Calculated properties

Calculations on cubic BaF2 (110)/monoclinic TiS3 (001) with r²SCAN+rVV10 with HSE06 band edges yield a valence band offset (film relative to the substrate) of -2.69 eV and a conduction band offset (film relative to the substrate) of 5.06 eV.
Calculations on rock-salt LiF (100)/rhombohedral RbLaSe2 (10-11) with r²SCAN+rVV10 with HSE06 band edges yield a valence band offset (film relative to the substrate) of -4.13 eV and a conduction band offset (film relative to the substrate) of 4.85 eV.
Calculations on HfO2 (010) (Pbca)/wolframite NiWO4 (120) with r²SCAN+rVV10 with HSE06 band edges yield a valence band offset (film relative to the substrate) of 0.188 eV and a conduction band offset (film relative to the substrate) of 2.31 eV.
With r²SCAN+rVV10 with HSE06 band edges, we obtain for Pnnm CaCl2(010) on Fm-3m PbSe(100) a valence band offset (film relative to the substrate) of -4.02 eV and a conduction band offset (film relative to the substrate) of 2.72 eV.